Computed values

We ran r2SCAN meta-GGA on substitutional Pt on the Ga site in ordered Ga0.125Al0.875N in Cm (ordered phase of the alloy) and found that its Pt–N nearest-neighbour bond length for charge -3 is 2.11 angstrom and its Δr(Pt) from the lattice site, q = -3 is 0.59 angstrom.